Calculated properties

[vdW-DF-cx] RhPdNi2Ge2 (P4mm): calculated Eg = 0.0 eV
[hybrid DFT (HSE06)] Ba₂PdNiSb₂ (P6̄m2, No. 187), (0001) plane strained biaxially by +2.4%, remaining dimensions unchanged: calculated Eg = 0.0 eV
[OFR2] L11 PtCu, (101̄0)-plane biaxial strain: -0.8%: calculated Eg = 0.0 eV
[DFT (LDA)] SnSi₇C₂ (Cm, No. 8), (001)-plane biaxial strain: +1.6%: calculated Eg = 0.0 eV